Calculated properties

CdH<sub>3</sub>SI<sub>3</sub> (Pm) / r2SCAN shifted to the HSE06 gap + spin-orbit coupling / refractive index at 589 nm for light polarized at 6° to a 2.02 / refractive index along the b axis at 589 nm 2.11 / refractive index at 589 nm nearly normal to the ab plane 2.17
starovaite (KCu<sub>5</sub>V<sub>3</sub>O<sub>13</sub>) / r2SCAN shifted to the HSE06 gap / n at 589 nm along the indicatrix axis 26° from the crystallographic c axis 2.16 / refractive index at 589 nm for light polarized at 25° to a 2.24 / refractive index at 589 nm for light polarized at 17° to b 2.30
InTaO<sub>3</sub> (C2/m) / r2SCAN shifted to the HSE06 gap / n at 589 nm along the indicatrix axis 27° from the crystallographic c axis 2.36 / refractive index along the b axis at 589 nm 2.46 / refractive index at 589 nm for light polarized at 37° to a 2.69
ZrGe<sub>2</sub>F<sub>8</sub> (C2/m) / r2SCAN+rVV10 shifted to the HSE06 gap / n at 589 nm along the indicatrix axis 5° from the crystallographic c axis 1.63 / refractive index at 589 nm nearly normal to the bc plane 1.69 / refractive index along the b axis at 589 nm 1.69
C<sub>8</sub>H<sub>10</sub>Br<sub>2</sub>CdN<sub>6</sub>O<sub>2</sub> (P-1) / r2SCAN+rVV10 shifted to the HSE06 gap / n at 589 nm along the indicatrix axis 23° from the crystallographic c axis 1.72 / refractive index at 589 nm for light polarized at 16° to b 1.82 / refractive index at 589 nm for light polarized at 13° to a 1.97
wittichenite BiCu<sub>3</sub>S<sub>3</sub> / r2SCAN shifted to the HSE06 gap / a-axis refractive index at 589 nm 3.57 / refractive index along the b axis at 589 nm 3.60 / refractive index along the c axis at 589 nm 3.86
C<sub>9</sub>H<sub>13</sub>Cl<sub>3</sub>N<sub>2</sub>O (P-1) / r2SCAN+rVV10 shifted to the HSE06 gap / refractive index at 589 nm for light polarized at 40° to b 1.52 / refractive index at 589 nm for light polarized at 49° to a 1.76 / n at 589 nm along the indicatrix axis 22° from the crystallographic c axis 1.89
CsY<sub>2</sub>InS<sub>4</sub> (P-6m2) / r2SCAN+rVV10 shifted to the HSE06 gap / ordinary refractive index at 589 nm 2.61 / refractive index along the c axis at 589 nm 2.64
CsICl<sub>3</sub> (I4/mmm) / r2SCAN shifted to the HSE06 gap + spin-orbit coupling / ordinary refractive index at 589 nm 3.74 / refractive index along the c axis at 589 nm 2.17
ordered Cs<sub>0.5</sub>Rb<sub>0.5</sub>HgF<sub>4</sub> (I-4) / r2SCAN shifted to the HSE06 gap / ordinary refractive index at 589 nm 2.26 / refractive index along the c axis at 589 nm 1.52
C10H6Cl6N2Zn (P-4b2) / r2SCAN+rVV10 shifted to the HSE06 gap / ordinary refractive index at 589 nm 1.97 / refractive index along the c axis at 589 nm 1.70
C<sub>26</sub>H<sub>36</sub>N<sub>2</sub>O<sub>2</sub> (P-1) / r2SCAN+rVV10 shifted to the HSE06 gap / refractive index at 589 nm for light polarized at 35° to b 1.60 / refractive index at 589 nm for light polarized at 44° to a 1.83 / n at 589 nm along the indicatrix axis 15° from the crystallographic c axis 1.85
Rb<sub>2</sub>Tl<sub>2</sub>CdF<sub>6</sub> (C2/m) / r2SCAN shifted to the HSE06 gap / refractive index along the b axis at 589 nm 1.66 / refractive index at 589 nm for light polarized at 53° to a 1.66 / n at 589 nm along the indicatrix axis 37° from the crystallographic c axis 1.68
BaPdO3 (P63cm) / r2SCAN shifted to the HSE06 gap / ordinary refractive index at 589 nm 2.30 / refractive index along the c axis at 589 nm 2.65
C<sub>7</sub>H<sub>10</sub>N<sub>2</sub>O<sub>6</sub> (P2<sub>1</sub>) / r2SCAN+rVV10 shifted to the HSE06 gap / refractive index along the b axis at 589 nm 1.52 / index of refraction for 589 nm light polarized perpendicular to the bc-plane 1.68 / refractive index along the c axis at 589 nm 1.73
C<sub>7</sub>H<sub>7</sub>N<sub>5</sub>O<sub>2</sub>S (P-1) / r2SCAN+rVV10 shifted to the HSE06 gap / refractive index at 589 nm for light polarized at 33° to b 1.64 / n at 589 nm along the indicatrix axis 44° from the crystallographic c axis 1.79 / refractive index at 589 nm for light polarized at 24° to a 2.04
cobalt ludwigite (Co<sub>3</sub>O<sub>2</sub>(BO<sub>3</sub>)) / r2SCAN+U shifted to the HSE06 gap / a-axis refractive index at 589 nm 2.32 / refractive index along the b axis at 589 nm 2.17 / refractive index along the c axis at 589 nm 2.33
Rb<sub>2</sub>CuAsO<sub>4</sub> (P2<sub>1</sub>/m) / r2SCAN shifted to the HSE06 gap / refractive index at 589 nm for light polarized at 13° to a 1.69 / n at 589 nm along the indicatrix axis 22° from the crystallographic c axis 1.70 / refractive index along the b axis at 589 nm 1.77
FrAtCl<sub>2</sub> (R-3m) / r2SCAN shifted to the HSE06 gap + spin-orbit coupling / ordinary refractive index at 589 nm 1.75 / refractive index along the c axis at 589 nm 2.32
C14H13NO3S (P-1) / r2SCAN+rVV10 shifted to the HSE06 gap / refractive index at 589 nm for light polarized at 46° to a 1.72 / n at 589 nm along the indicatrix axis 31° from the crystallographic c axis 1.83 / refractive index at 589 nm for light polarized at 31° to b 1.97
PrCo(CN)<sub>6</sub> (P6<sub>3</sub>/mmc) / r2SCAN shifted to the HSE06 gap / ordinary refractive index at 589 nm 1.56 / refractive index along the c axis at 589 nm 1.58
Pr2PuN4 (No. 55) / r2SCAN shifted to the HSE06 gap / a-axis refractive index at 589 nm 3.17 / refractive index along the b axis at 589 nm 3.24 / refractive index along the c axis at 589 nm 3.58
AlAs (P42/mnm) / r2SCAN shifted to the HSE06 gap / ordinary refractive index at 589 nm 3.08 / refractive index along the c axis at 589 nm 2.99 [expt.: AlAs (sphalerite, F-43m): refractive index = 3.2 (at 540 nm); AlAs (zincblende, F-43m): refractive index = 3.178 (298 K, at band-gap photon energy)]
Sr<sub>3</sub>NiInO<sub>6</sub> (C2/c) / r2SCAN+U shifted to the HSE06 gap / n at 589 nm along the indicatrix axis 9° from the crystallographic c axis 2.00 / refractive index along the b axis at 589 nm 2.11 / refractive index at 589 nm nearly normal to the bc plane 2.26
ordered Cd<sub>0.5</sub>Zn<sub>0.5</sub>GeAs<sub>2</sub> (I-4) / r2SCAN shifted to the HSE06 gap / ordinary refractive index at 589 nm 4.61 / refractive index along the c axis at 589 nm 4.59
C<sub>12</sub>H<sub>18</sub>MnO<sub>14</sub>S<sub>2</sub> (P-1) / r2SCAN+U+rVV10 shifted to the HSE06 gap / refractive index at 589 nm for light polarized at 40° to b 1.49 / refractive index at 589 nm for light polarized at 33° to a 1.86 / n at 589 nm along the indicatrix axis 13° from the crystallographic c axis 1.92
ZnBeO<sub>2</sub> (I-42d) / r2SCAN shifted to the HSE06 gap / ordinary refractive index at 589 nm 1.85 / refractive index along the c axis at 589 nm 1.83
CeCr(BO<sub>3</sub>)<sub>2</sub> (R-3) / r2SCAN+U shifted to the HSE06 gap / ordinary refractive index at 589 nm 1.89 / refractive index along the c axis at 589 nm 1.82
BaLuAgSe<sub>2</sub>S (Cmcm) / r2SCAN+rVV10 shifted to the HSE06 gap / a-axis refractive index at 589 nm 2.73 / refractive index along the b axis at 589 nm 2.66 / refractive index along the c axis at 589 nm 2.69
TmCuW2O8 (P2/c) / r2SCAN shifted to the HSE06 gap / refractive index along the b axis at 589 nm 2.51 / refractive index at 589 nm for light polarized at 35° to a 2.79 / n at 589 nm along the indicatrix axis 11° from the crystallographic c axis 3.07
K<sub>2</sub>Cr<sub>2</sub>GeSe<sub>6</sub> (C2/m) / r2SCAN+rVV10 shifted to the HSE06 gap / refractive index at 589 nm nearly normal to the ab plane 2.78 / refractive index along the b axis at 589 nm 2.86 / refractive index at 589 nm for light polarized at 6° to a 3.04
Rb3TaPoSe3 (R3m) / r2SCAN+rVV10 shifted to the HSE06 gap / ordinary refractive index at 589 nm 2.35 / refractive index along the c axis at 589 nm 2.44